DFT (r2SCAN) gives a sheet of SnPO3F (P21/c) (2 layers) a calculated electronic band gap of 4.03 eV.
DFT-LDA predicts that the (001) stannic oxide surface (Fd-3m) (9.0 Å thin film) has an IP of 6.73 eV. In the lab, SnO2 (P42/mnm) shows an ionisation energy of 8.6 eV.
hybrid DFT (HSE06) predicts that a neutral Se-on-P antisite in a sheet of ZnPSeS2 (30-atom cell) (remark: doubtful: the cell, or its vacuum, may be too small for this result) has a work function Φ of 5.38 eV.
hybrid DFT (HSE06) gives the (100) zircon-type holmium orthovanadate surface (3.6 Å thin film) a highest spin moment of any atom of 3.932 μ_B.
MS0 gives BiAlTe3 (P21/m) (remark: doubtful: it includes the strain energy of another functional's geometry) an E_f of -0.26 eV atom⁻¹.
DFT-LDA gives the (010) MnNi5 surface (Cmmm) (15.7 Å thin film) a calculated electronic band gap of 0.00 eV.
PET-OMat-S (machine-learned potential) gives Re substituting for In in orthorhombic InS (Pnnm) (1 in 16) an energy of substitution of 2.75 eV.
r2SCAN+SOC predicts that VZnCd2Ga3 (C2/m) has an E_f of 0.00 eV atom⁻¹.
hybrid DFT (HSE06) gives Ca substituting for Mg in MgRh2 (Fd-3m) (1 in 8) an energy of substitution of -0.39 eV.
DFT-LDA gives the (010) Hf4CN surface (Cmmm) (15.1 Å thin film) a work function Φ of 2.99 eV.
hybrid DFT (HSE06) predicts that the (100) Fe4Co3Pd surface (I4/mmm) (5.8 Å thin film) has a work function Φ of 4.62 eV.
DFT (r2SCAN) predicts that La2Rh3GaSi4 (P-4m2) has a DOS within ~0.4 eV of EF of 0.525 states/eV per atom.
r2SCAN+D3(BJ) predicts that P substituting for S in YCu2Sb2S2O4 (I4/mmm) (1 in 8) has a lattice parameter a of 3.734 Å, a cell parameter along the c axis of 23.40 Å, an average nearest-neighbor distance at the 4-coordinate dopant site of 2.296 Å and a change in cell volume per atom of -0.304 %.
DFT (r2SCAN) predicts that a Te_S× center in Cd3ZnSTe3 (Amm2) (32-atom supercell) has a mean radial displacement of the defect's first coordination shell (positive outward) of 0.225 Å and a largest displacement of a host atom of 0.247 Å.
hybrid DFT (HSE06) gives Sc3Ru2Co (P4/mmm) (remark: doubtful: it includes the strain energy of another functional's geometry) an E_f of -0.56 eV atom⁻¹.
DFT-LDA gives the (100) LaRuGe surface (P4/nmm) (8.6 Å thin film) a DOS within ~0.2 eV of EF of 0.668 states/eV per atom.